formula & space group & case & method & ΔE$_{f}$ [eV/atom] & experimental value \\
\hline
Sb2Po2Se & R-3m & - & r²SCAN+rVV10 & -0.1 & - \\
AlF & P4/mmm & - & r²SCAN & -2.5 & - \\
Ni$_{4}$PbTl$_{3}$O$_{14}$ & Pmma & - & r²SCAN & -0.9 & - \\
Ta5C3 & Pbca & - & r²SCAN & -0.7 & - \\
AgCsI$_{2}$ & C2/c & - & r²SCAN & -1.1 & - \\
NiCaN$_{2}$ & Pm & - & r²SCAN & -0.4 & - \\
WAu$_{2}$SiTe$_{5}$ & P1 & - & r²SCAN+rVV10 & 0.0 & - \\
CrGe4 & Cmmm & - & r²SCAN & 0.1 & - \\
Y$_{2}$Ba$_{2}$S$_{5}$ & P2$_{1}$/m & - & r²SCAN & -2.4 & - \\
Ta$_{4}$C$_{3}$ & R$\bar{3}$m & - & r²SCAN & -0.7 & - \\
Fe$_{2}$V$_{3}$C$_{2}$ & I4/mmm & - & r²SCAN & -0.3 & - \\
GeW$_{2}$O$_{7}$ & P2$_{1}$/c & - & r²SCAN+U+rVV10 & -2.0 & - \\
Ga$_{2}$SiS$_{5}$ & P1 & - & r²SCAN+rVV10 & -0.8 & - \\
NbY$_{2}$O$_{5}$ & R$\bar{3}$m & - & r²SCAN & -3.3 & - \\
V$_{2}$Y$_{2}$Ge$_{2}$C & I4/mmm & - & GGA-PBEsol & -0.8 & - \\
Sn$_{4}$As$_{2}$Se & P$\bar{1}$ & - & r²SCAN+rVV10 & -0.1 & - \\
ZrCu$_{2}$O$_{3}$ & P1 & - & r²SCAN & -2.1 & - \\
KSrGd2Y3O5Cl6 & Cm & - & HSE & -2.9 & - \\
VCo$_{2}$O$_{4}$ & Pmn2$_{1}$ & - & r²SCAN+U & -1.8 & - \\
CaCuSnS2 & Pm & - & r²SCAN & -1.1 & - \\
VTi$_{3}$Li$_{2}$N$_{6}$ & C2/m & - & r²SCAN & -1.5 & - \\
CoTa$_{3}$B$_{4}$ & Pmmm & - & r²SCAN & -0.7 & - \\
Bi$_{2}$Ba$_{2}$OSe$_{4}$ & P2$_{1}$/m & - & r²SCAN+rVV10 & -1.5 & - \\
SrSiO3 & P4/mnc & no spin & r²SCAN & -3.2 & SrSiO3 (C2/c): formation enthalpy -1633.9 kJ/mol (298 K) \\